First-principles data

BaCuCmS3 (Cmcm, #63); r2SCAN shifted to the HSE06 gap; calculated optical absorption onset relative to Eg 0.57 eV; direct optical absorption onset E_onset at 10 μm⁻¹ 3.41 eV; optical absorption coefficient for vertical transitions at a wavelength of 589 nm 0.00 per μm; ideal solar cell efficiency for a 0.5 μm thick absorber with direct absorption only 6.7 %